First-principles data

crystal  case  theory  lowering of the step energy by relaxation (per period) [meV]  number of missing neighbours per period (within 3.13 Å, beyond the terraces')  step period [Å]  step height [Å]
tungsten disilicide  [001]-oriented step edge on the (110) face, C11b type, unreconstructed, single-layer step, derived from a (320) vicinal slab, terrace width 11.3 Å  DFT (PBEsol)  154  6  7.82  2.27